Calculated properties

Ga<sub>2</sub>AlInO<sub>6</sub> (space group R3) by PBE → elastic constant C33 286.9 GPa, elastic constant C44 74.12 GPa, Poisson's ratio (Hill average) 0.299, longitudinal speed of sound in a polycrystal 7.061 km/s, transverse speed of sound in a polycrystal 3.779 km/s, elastic Debye temperature 575.3 K